First-principles data

We ran PBE0-D4//rev-vdW-DF2 on solid Fe(C10H16NO2)(hmds) (C10H16NO2 has SMILES CC([O-])=CC(C)=NCC1CCCO1) (molecular solid, space group: P21/c, formula units per primitive cell: 4) (remark: the same calculation in rev-vdW-DF2 missed its lab check on differences between like compounds) and found that its static-lattice sublimation energy is 128.4 kJ/mol, its ΔH_sub(298 K) estimated as ΔE_static − 2RT is 123.5 kJ/mol and its D4 dispersion correction to the static sublimation energy is 137.5 kJ/mol.
When a surface Ir atom (bonded to H and 9 Ir; level with the adsorbate-free surface's top heavy atom; one of 2 alike) beside the adsorbed product of the step AlHMe2 → AlMe2* + H* on bare Ir(111) surface (adsorbed at an areal density of 0.98/nm²) is calculated with r²SCAN ΔSCF on r²SCAN+rVV10 geometries (remark: its lab check passed, but had no case like this; the product may have lower forms), the E_B(Ir 4f7/2) (E_F = 0, calibrated to one experimental line) is 60.34 eV, the Ir 4f7/2 BE shift from the substrate signal is -0.47 eV, the initial-state Ir 4f7/2 chemical shift referenced to the substrate signal is -0.47 eV and the final-state (screening) contribution to the Ir 4f7/2 binding energy shift from the substrate line is 0.00 eV.